Calculated properties

Within DFT-PBEsol, Ag2CdSiS4 [I-42m] is found to have an elastic constant C33 of 85.64 GPa, an elastic constant C44 of 23.31 GPa, a Poisson's ratio (Hill average) of 0.378, a longitudinal speed of sound in a polycrystal of 4.474 km/s, a transverse speed of sound in a polycrystal of 1.981 km/s and an elastic Debye temperature of 239.2 K.
Within SevenNet-0 (machine-learned potential), MoNb3C2N2 [#156] is found to have an elastic constant C44 of 101.5 GPa, a Poisson's ratio (Hill average) of 0.308, a longitudinal speed of sound in a polycrystal of 7.324 km/s, a transverse speed of sound in a polycrystal of 3.860 km/s and an elastic Debye temperature of 574.0 K.
Within SCAN0, Mg4ZnS3Se2 [R3m] (+1% biaxial strain in the (0001) plane, other dimensions held) is found to have a calculated band gap of 4.20 eV.
Within DFT (LDA), Al7As3Sb4 [#160] is found to have a calculated band gap of 0.38 eV.